First-principles data

| crystal | method | remark | energy of substitutional In relative to the lowest-energy In configuration there [eV] | relative energy of the substitutional In–vacancy pair on Cu sites, referenced to the most stable In state there [eV] | energy penalty for In as an interstitial or interstitialcy relative to its most stable state there [eV] |
|---|---|---|---|---|---|
| In diffusion along the Σ9 (221)[1-10] STGB in fcc Cu | PBEsol | the same calculation in r2SCAN missed its lab check | 0.12 | 0.00 | 0.96 |